Simulation summary

crystal	space group	case	method	⟨dNN⟩ [angstrom]	shortest Fe–X distance (X in the first shell) [angstrom]	largest Fe–ligand distance in the first coordination shell [angstrom]
NiFeP	Pm, monoclinic	+2% biaxial strain in (010), no Poisson relaxation	PBE	2.263	2.187	2.747